## OH-terminated amorphous SiO2 (4.1 OH nm⁻²), reaction [CH3O3S]* + Hf(NMe2)4 → NMe2* + [CH3O3S]Hf(NMe2)3 (Hf(NMe2)4 = tetrakis(dimethylamido)hafnium) at a full inhibitor layer of methanesulfonic acid (bound by MeSO3H + OH* → CH3SO3* + H2O; 3.4 per nm²), slab cell with a surface area of 1.45 nm²
rev-vdW-DF2//r2SCAN+rVV10 results
remark: not checked against measurements; an unconfirmed saddle; one patch of a glass that a learned potential made; the slab has a lower form
TS energy relative to separated reactants: 0.14 eV
E_a from the adsorbed state: 0.88 eV